Calculated properties

DD-PBE0 on HSE06 geometries run on 4H-SiC (space group P6₃mc, no. 186), vacancy–F complex (Vac_{Si}–Fᵢ), 4H polytype, charge -2, spin 1/2, on the quasi-cubic site of Si, about Cs symmetry, nucleus: C with 3 Si at 1.82 to 1.83 Å, with the most spin finished: A_iso(¹³C) = 82.6 MHz, ¹³C anisotropic hyperfine parameter b (A∥ = a + 2b) = 57.6 MHz, integrated spin magnetization in the atom's Voronoi volume = 0.623 electrons